First-principles data

[HSE06 hybrid DFT] In₂GaBSbP₃ (Pmm2): energy of formation = -0.1 eV/atom
[DFT (PBEsol)] ordered Ba₀.₂₅Sr₀.₇₅S (P4/mmm): bulk modulus = 51 GPa
[MACE-MPA-0 (machine-learned potential)] LiFeZr₂O₆ (R3): highest zone-centre vibration of the computed cell = 656.0 cm⁻¹
[vdW-DF-cx] TaNTe (R3̄m) (remark: doubtful: it includes the strain energy of another functional's geometry): energy of formation = -1.0 eV/atom